First-principles data

compound; case; method; remark; per-atom atomisation energy of the adsorbed cluster into gas-phase atoms, leaving the clean slab [eV]
Sn_2 on fully CH₃-terminated Si(111) (one CH₃ on each top Si atom); lowest-lying isomer found, unreacted with the support; rev-vdW-DF2; "the same calculation in r2SCAN+rVV10 missed its lab check; the program warned about an electronic state"; 1.47
4-atom Nb cluster on TiN(111) capped by 1 ML NH occupying the N sites of the following layer; lowest-lying isomer found, unreacted with the support; DFT-PBEsol; "the same calculation in r2SCAN+rVV10 missed its lab check; a much lower form may have been missed; a larger cell may hold a lower, longer shape; rests on an intact structure that is metastable against reacting with the surface; the program warned about an electronic state; an idealized termination"; 6.03